formula; symmetry; system; theory; remark; result; measured
Ti2PtCuAl4; Amm2; -; r²SCAN+SOC; -; cell volume per atom 15.4 A^3/atom; -
Hf2InC MAX phase; P63/mmc; at 16 GPa; DFT (LDA); -; cell volume per atom 15.4 A^3/atom; -
VMo; Pm-3m; -; optB88-vdW; without LO-TO splitting; highest-frequency Γ mode without LO–TO splitting 286 1/cm; -
Pb2ZrNbO6; R3m; -; DFT-PBEsol; -; lowest zone-centre optic mode frequency (negative when imaginary) -77.99 1/cm; -
Mg2Pt5Cu; I4/mmm; -; r²SCAN+SOC; -; computed band gap 0.00 eV; -
SrMgHfPt2; F222; -; mBEEF; -; density of states N(E) averaged over approximately EF ± 0.4 eV 0.628 states/eV per atom; -
MgCuTe2; Amm2; -; hybrid DFT (HSE06); -; computed band gap 0.00 eV; -
rutile SnO2; P42/mnm; -0.75% biaxial strain in the (100) plane; rigid-ion Morse (force field); without LO-TO splitting; highest-frequency Γ mode without LO–TO splitting 864 1/cm; unstrained SnO2 (rutile, P42/mnm): highest zone-centre phonon 776 cm⁻¹ (single crystal, B2g, Raman)